Calculated properties

We ran rVV10 on the (001) surface of LiCdBO3 in P-1 (16.5 Å film) and found that its ionization energy is 6.07 eV.

When the (10-10) surface of Y2FeCo3 in P63/mmc (13.2 Å film) is calculated with HSE06 hybrid DFT (remark: doubtful: it includes the strain energy of another functional's geometry), the surface energy is 0.94 J/m².

We ran r²SCAN+D3(BJ) on HfVSe4 in P21/m and found that its magnetic moment is 0.19 μB per atom.

We ran r2SCAN meta-GGA on Ba2PN3 in P-1 and found that its electron effective mass is 0.67 electron masses.

We ran PBEsol+D3 on BiSb3S2Se2Te2 in Pm, No. 6 (remark: doubtful: it includes the strain energy of another functional's geometry) and found that its energy of mixing from Sb2SSeTe and Bi2SSeTe in the Pm structure is -12.02 meV/atom.

We ran MS-PBEl on a (010)-oriented surface of HgCu2SiSSe3 in Cm, No. 8 (4.0 Å slab) and found that its ionization energy is 5.50 eV.

When a neutral nitrogen vacancy defect in ZrCaN2 in R-3m, No. 166 (supercell size: 28 atoms, reference: pure elements) is calculated with vdW-DF2 (remark: doubtful: it includes the strain energy of another functional's geometry), the formation energy is 3.74 eV.

When a (10-10)-oriented surface of Ga2IrBa in R-3m, No. 166 (12.3 Å slab) is calculated with DFT (PBEsol), the surface energy is 1.17 J/m².